DFT results

formula	system	method	remark	initial-state In 1s binding-energy shift (relative to its element's mean in the defect-free film) [eV]	initial-state In 1s binding-energy shift (relative to the same atom without the defect) [eV]
amorphous InGaZnO₄ quenched at 270 K/ps	In atom (bonded to 5 O and 1 H; to 6 O without the defect; 2.11 Å from the defect) at an O vacancy holding one H (charge +1; as H on metal; the missing O was bonded to 2 In and 2 Zn; nearest metals Zn at 2.0 Å, Zn at 2.0 Å, In at 2.1 Å, Zn at 3.2 Å and Ga at 3.3 Å)	DFT-r2SCAN	not checked against measurements; a learned potential made the glass; includes a lasting rearrangement of the glass; without the cell's charged background, about 0.2 eV higher per unit of positive charge; with the core hole its sign may differ	0.39	0.47